Computed values

Q: What does ωB97M-V//ωB97X-D3(BJ) give for the gas-phase ion-pair dissociation e⁻ + (CF<sub>3</sub>)<sub>2</sub>CHOH → (CF<sub>3</sub>)<sub>2</sub>COH⁺ + H⁻ + e⁻ (parent molecule: hexafluoroisopropanol) (remark: not checked against measurements)?
A: The minimum energy thermochemically required for the reaction at 0 K is 11.96 eV.

Q: What does HSE give for interstitial H near the interface of pseudomorphic Si on Si0.75Ge0.25(001) (Si<sub>0.75</sub>Ge<sub>0.25</sub> side of interface 1, 8.2 Å in, coordinated by 2 Si when charged +1 and by 1 Si when charged -1) (remark: one site in one model; a metastable level; this method missed its lab check; includes rebonding)?
A: The optical (vertical) defect level for charge -1 → 0, referenced to the valence band edge of Si<sub>0.75</sub>Ge<sub>0.25</sub> is 0.08 eV, the lattice relaxation energy following the vertical -1 → 0 transition is 0.22 eV and the mass-weighted displacement ΔQ between charge states 0 and -1 is 5.7 amu^½ Å.

Q: What does RPBE + transition-state theory with r2SCAN vibrations give for a native Si interstitial in hexagonal Pd<sub>2</sub>Si (P-62m) (remark: the same calculation in r2SCAN missed its lab check on diffusion in compounds; the vibrations may not be converged with the k-points; a lower path may exist; the crystal distorts easily, so it may depend on the cell; may be far off, as the crystal is nearly unstable; an unusually large prefactor, for which the harmonic approximation is untested)?
A: The base-10 logarithm of the point-defect diffusivity (cm²/s) at 300 °C for migration within the basal plane is -22.3.

Q: What does r2SCAN with semicore states give for an In atom (bonded to 5 O at 2.06 to 2.23 Å) in amorphous oxide with a metal composition of In:Ga:Zn = 3:1:2 (defect-free quenched configuration #3) (remark: such values missed their lab check, which had only other elements; a learned potential made the glass)?
A: The ¹¹⁵In quadrupolar coupling constant C_Q is 211 MHz.